Computed values

Mo(CO)6 adsorbed on a full inhibitor layer of pivalic acid (bound by tBuCOOH + OH* → C5H9O2* + H2O; 3.6 per nm²) on a-Al2O3 slab with 7.2 surface OH per nm² (1.11 nm² cell, gas at 10 Pa) was studied in transition-state theory on HSE06-D3(BJ)//r2SCAN+rVV10 (remark: not checked against measurements; one patch of a glass that a learned potential made; the slab has a lower form; with estimated vibrations), where its lg θ_eq for molecular adsorption at 250 °C, with no reactions considered equals -9.5.